Simulation summary

## beta-TeI (C2/m), sheet, 1 layer
r²SCAN+D3(BJ) results
CBM depth below vacuum: 4.75 eV

## BaNiSn(001) (P2_13, #198), thickness t = 3.4 Å
MGGAC results
CBM depth below vacuum: 3.33 eV

## Sn2TeSe6 (C2/m, #12), two-dimensional crystal, 2 monolayers
HSE06+D3 results
CBM depth below vacuum: 4.91 eV

## RbGeO6I(11-20) (P312, #149), thickness t = 10.1 Å
r²SCAN results
CBM depth below vacuum: 5.17 eV

## GeO2(010) (Cc, #9), thickness t = 13.4 Å
PBEsol results
remark: doubtful: the cells may differ in a second way, such as a distortion that only some of them made, so their differences needn't come from the stated change
CBM depth below vacuum: 5.14 eV

## MoTlOCl4, two-dimensional crystal
PBEsol results
CBM depth below vacuum: 5.58 eV

## K2PbSn2Se4(010) (C2/m, #12), thickness t = 6.2 Å
LDA results
CBM depth below vacuum: 3.36 eV

## LaTlSeTe(11-20) (R3m, #160), thickness t = 11.2 Å
LDA results
CBM depth below vacuum: 3.36 eV

## Sn4PtS5Se5 (Cm), sheet, 2 layers
rev-vdW-DF2 results
remark: doubtful
CBM depth below vacuum: 5.39 eV

## NiGaF6(10-10) (R-3, #148), thickness t = 4.2 Å
HSE06 results
remark: doubtful: this k-mesh is coarse for a metal
CBM depth below vacuum: 8.04 eV

## NaMoF6(001) (Fm-3m, #225), thickness t = 4.2 Å
r²SCAN results
CBM depth below vacuum: 5.23 eV

## Rb2OsO4(101) (I-42m, #121), thickness t = 10.2 Å
MS1 results
CBM depth below vacuum: 2.72 eV